DFT results

At the DD-PBE0 on HSE06 geometries level, a ruthenium-on-gallium substitution in wurtzite gallium mononitride [P63mc] (charge +2, spin 1/2, about Cs symmetry) shows a spin population summed over all Ga atoms of 0.07 electrons, a spin population summed over all N atoms of 0.30 electrons and a spin population summed over all Ru atoms of 0.63 electrons.